Calculated properties

| Formula | Symmetry | Method | Result |
|---|---|---|---|
| SrTa2Si2C | P4/mmm | HSE | average DOS within approximately ±0.2 eV of the Fermi level 0.264 states/eV per atom; G_VRH 76.55 GPa; VRH Young's modulus 195.7 GPa; C11 299.4 GPa; C12 142.3 GPa; C13 63.38 GPa |
| CaLaPd2As2 | No. 164 | GGA-PBEsol | cell volume per atom 21.2 Å³/atom |